Crystal; Symmetry; System; Functional; Result
MoTe₂; P2₁/m, #11; nanosheet, 2 layers; PBE+rVV10L; DOS within ~0.2 eV of E_F 0.320 states/eV per atom
β-FeB(001) slab; Pnma, #62; 4.0 Å film; PBEsol; "DOS within ~0.2 eV of E_F 0.411 states/eV per atom; spin polarization near E_F -41.76 %; maximum spin magnetic moment on a single atom 2.292 μ_B"
Si5C; -; (11-20) film, about 7 Å thick ({110} on the underlying cubic axes); PBE+D3; DOS within ~0.2 eV of E_F 0.194 states/eV per atom
CaF2-type CoSi₂(111) slab; -; 12.3 Å film; LDA; DOS within ~0.2 eV of E_F 0.520 states/eV per atom
CoAl2; I4/mmm; (001) surface, 12.4 Å film; PBEsol; DOS within ~0.2 eV of E_F 0.786 states/eV per atom
ordered Ta₀.₅Nb₀.₅C; P4/mmm, #123; -; PBEsol; "DOS within ~0.2 eV of E_F 0.335 states/eV per atom; ⟨v_F⟩ 8.674 10⁵ m/s; isotropic shear modulus μ (Hill approximation) 242.7 GPa; E_VRH 586.1 GPa; C11 638.2 GPa; C12 249.8 GPa"
FeSe(101̄0) slab; P6₃/mmc, #194; 9.7 Å film; PBEsol; "DOS within ~0.2 eV of E_F 1.108 states/eV per atom; spin polarization near E_F -38.56 %; maximum spin magnetic moment on a single atom 2.134 μ_B"
ordered W₀.₅Mo₀.₅(010) slab; Cmmm, #65; 4.5 Å film; PBE; DOS within ~0.2 eV of E_F 0.934 states/eV per atom